DFT results

TiCo5Al4 in P4/mmm / MACE-MPA-0 (machine-learned potential) / softest optical mode frequency at q = 0 (negative if unstable) 97.37 cm-1
AlNY3 in Cmcm / HSE06 (remark: doubtful: it includes the strain energy of another functional's geometry) / enthalpy of formation -0.9 eV atom⁻¹
Rb2KCu3P2 in R-3m / r2SCAN+D3(BJ) / theoretical band-gap energy 1.6 eV
hP6-B2W / AM05 / average DOS within approximately ±0.4 eV of the Fermi level 0.143 states/eV per atom
CoFe2Pt9 in P4/mmm, neutral cobalt vacancy (V_Co), 48-atom supercell, elemental reference states / BEEF-vdW (remark: not the ground state; doubtful: it includes the strain energy of another functional's geometry) / E_f 0.5 eV
ZnS in Cm, Si substituting for Zn (site 2 of 5), 1 in 15 / LDA (remark: doubtful: it includes the strain energy of another functional's geometry) / ΔE_sub 2.9 eV
Co2Ga2Sr in P4/nmm, (100) face, slab thickness = 4.2 Å / HISS (remark: doubtful) / vacuum work function 2.7 eV
HfSe3TeZr in P-3m1, neutral hafnium vacancy (V_Hf), supercell of 36 atoms / r2SCAN+D3(BJ) / mean radial displacement of the defect's first coordination shell (positive outward) -0.070 Å / largest displacement of a host atom 0.215 Å
In2Zr, slab model of the (001) surface, thickness ~14 Å, Al replacing the outermost In atoms / PBEsol / vacuum work function 4.0 eV
HfPd2Zr3 in P4mm / PBEsol / cell volume per atom 19 A^3/atom
reidite (ZrSiO4) in I41/a, Mg substituting for Zr, 1 in 8 / r²SCAN / lattice parameter along the a axis 4.733 Å / length of lattice vector c 10.58 Å / avg. dopant–NN distance (8 neighbors) 2.245 Å / per-atom volume change ΔV/V_0 0.146 %
VIr in C2/m / r²SCAN / average DOS within approximately ±0.4 eV of the Fermi level 1.028 states/eV per atom
Fe2NiSe4 in C2/m, (110) face, slab thickness = 9.9 Å / r2SCAN+rVV10 (remark: doubtful) / vacuum work function 5.5 eV
Ti2Sn in P63/mmc, Er substituting for Sn, 16.7% Er / r²SCAN / spin polarization ratio near the Fermi energy -4.01 % / net spin magnetisation per cell 1.277 μB / maximum atom-resolved spin moment 2.992 μB
Ag2CsRbTe4Zr in P2, neutral silver antisite on the zirconium site (Ag_Zr), supercell of 36 atoms / PBEsol (remark: doubtful: the moment doesn't fit the electron count, so bands are partly filled on this k-mesh) / net spin magnetisation per cell 1.412 μB / maximum atom-resolved spin moment 0.153 μB
Cd4HgS3Te2 in Cm / HSE06 / lattice parameter along the a axis 14.45 Å / b 4.358 Å / length of lattice vector c 10.64 Å / calculated density 5.724 g/cm³ / average nearest-neighbor distance ⟨d_NN⟩ 2.609 Å / angle β between the conventional lattice vectors a and c 119.9 °